At the DFT-PBEsol level, the (111) surface of CaF2 (Fm-3m) (6.3 Å film) shows a mean nearest-neighbor separation of 2.328 Å, a distance between the top and bottom atomic planes of the slab of 4.706 Å and a shortest nearest-neighbor distance of 2.314 Å.
At the DFT-PBE level, the (100) surface of VTiO4 (Cmmm) (6.5 Å film) shows a mean nearest-neighbor separation of 1.834 Å, a distance between the top and bottom atomic planes of the slab of 6.099 Å and a shortest nearest-neighbor distance of 1.740 Å.
At the DFT-PBE level, the (100) surface of NbW (Cmmm) (11.3 Å film) shows a mean nearest-neighbor separation of 2.724 Å, a distance between the top and bottom atomic planes of the slab of 9.630 Å and a shortest nearest-neighbor distance of 2.644 Å.
At the DFT-r2SCAN level, the (010) face of Ag2PdO2 (Immm) (9.1 Å slab) shows a mean nearest-neighbor separation of 2.140 Å, a distance between the top and bottom atomic planes of the slab of 6.835 Å and a shortest nearest-neighbor distance of 2.037 Å.
At the DFT-PBEsol level, the (100) surface of GaPO4 (I-4) (9.9 Å film) shows a mean nearest-neighbor separation of 1.588 Å, a distance between the top and bottom atomic planes of the slab of 9.192 Å and a shortest nearest-neighbor distance of 1.461 Å.
According to DFT-PBEsol, the (100) face of tetragonal BaNi2As2 (4.1 Å slab) has a mean nearest-neighbor separation of 2.433 Å, a distance between the top and bottom atomic planes of the slab of 3.010 Å and a shortest nearest-neighbor distance of 2.263 Å.
According to DFT-PBEsol, the (100) face of hafnium(IV) oxide (HfO2) (P4_2/nmc) (7.1 Å slab) has a mean nearest-neighbor separation of 2.013 Å, a distance between the top and bottom atomic planes of the slab of 5.673 Å and a shortest nearest-neighbor distance of 1.995 Å.
At the DFT-PBE level, the (001) face of CdSb4 (P2_1/c) (9.1 Å slab) shows a mean nearest-neighbor separation of 2.864 Å, a distance between the top and bottom atomic planes of the slab of 7.056 Å and a shortest nearest-neighbor distance of 2.826 Å.
According to PBE+D3(BJ), a nanosheet of Cu2WS2Se2 (Fmm2) (layer number N = 1) has a mean nearest-neighbor separation of 2.299 Å, a distance between the outermost atomic planes of 2.741 Å, a unit-cell parameter a of 7.595 Å and a cell length b of 7.862 Å.
According to DFT-PBEsol, the (100) face of ordered Hf0.5Ti0.5O2 (I-4m2) (3.9 Å slab) has a mean nearest-neighbor separation of 1.886 Å, a distance between the top and bottom atomic planes of the slab of 3.218 Å and a shortest nearest-neighbor distance of 1.775 Å.
At the DFT-PBE level, the (110) face of cubic boron monoarsenide (15.3 Å slab) shows a mean nearest-neighbor separation of 2.060 Å, a distance between the top and bottom atomic planes of the slab of 13.94 Å and a shortest nearest-neighbor distance of 2.008 Å.
According to DFT-PBEsol, the (001) face of AuGa (Pnma) (9.5 Å slab) has a mean nearest-neighbor separation of 2.608 Å, a distance between the top and bottom atomic planes of the slab of 8.470 Å and a shortest nearest-neighbor distance of 2.574 Å.
According to DFT (LDA), the (110) surface of rutile TiO2 (P42/mnm) (12.9 Å film) has a mean nearest-neighbor separation of 1.850 Å, a distance between the top and bottom atomic planes of the slab of 12.36 Å and a shortest nearest-neighbor distance of 1.776 Å.
According to DFT-PBEsol, the (001) face of FeMoSi2 (P2_1) (9.4 Å slab) has a mean nearest-neighbor separation of 2.354 Å, a distance between the top and bottom atomic planes of the slab of 8.012 Å and a shortest nearest-neighbor distance of 2.284 Å.
According to DFT-PBEsol, the (010) surface of IrPtSi2 (P21/m) (3.5 Å film) has a mean nearest-neighbor separation of 2.346 Å, a distance between the top and bottom atomic planes of the slab of 2.421 Å and a shortest nearest-neighbor distance of 2.335 Å.
According to rVV10, a nanosheet of CdCl2-type cobaltous chloride (5 monolayers) has a mean nearest-neighbor separation of 2.455 Å, a distance between the outermost atomic planes of 25.46 Å and an average spacing between neighboring layers of 5.694 Å.
According to DFT-PBEsol, the (11-20) face of B2NP (P3m1) (7.2 Å slab) has a mean nearest-neighbor separation of 1.623 Å, a distance between the top and bottom atomic planes of the slab of 6.519 Å and a shortest nearest-neighbor distance of 1.442 Å.
At the DFT-PBEsol level, a thin (101)-oriented layer of NiFe (around 10 angstroms thick, outermost iron swapped out for platinum) shows a mean nearest-neighbor separation of 2.463 Å and a distance between the outermost atomic planes of 8.343 Å.
At the DFT-PBE level, the (11-20) surface of CdZn4Se5 (R3m) (8.2 Å film) shows a mean nearest-neighbor separation of 2.453 Å, a distance between the top and bottom atomic planes of the slab of 7.122 Å and a shortest nearest-neighbor distance of 2.416 Å.
At the DFT-PBEsol level, the (10-10) surface of CrPtTe2 (P-3m1) (10.9 Å film) shows a mean nearest-neighbor separation of 2.719 Å, a distance between the top and bottom atomic planes of the slab of 10.08 Å and a shortest nearest-neighbor distance of 2.685 Å.
At the DFT-PBEsol level, a nanosheet of Ta2VS6 shows a mean nearest-neighbor separation of 2.387 Å, a distance between the outermost atomic planes of 3.061 Å, a unit-cell parameter a of 5.624 Å, an average distance d_avg from Ta to the 6 nearest atoms of 2.446 Å and an average distance d_avg from V to the 6 nearest atoms of 2.370 Å.
At the DFT-PBEsol level, the (11-20) face of SnCd2Se2Te (P3m1) (6.3 Å slab) shows a mean nearest-neighbor separation of 2.728 Å, a distance between the top and bottom atomic planes of the slab of 4.550 Å and a shortest nearest-neighbor distance of 2.656 Å.
At the r²SCAN+rVV10 level, a nanosheet of rhombohedral chromic chloride (2 monolayers) shows a mean nearest-neighbor separation of 2.346 Å, a distance between the outermost atomic planes of 8.438 Å and an average spacing between neighboring layers of 5.769 Å.
According to DFT-PBE, the (11-20) face of La2Au2SnAs (P-6m2) (9.4 Å slab) has a mean nearest-neighbor separation of 2.825 Å, a distance between the top and bottom atomic planes of the slab of 7.907 Å and a shortest nearest-neighbor distance of 2.506 Å.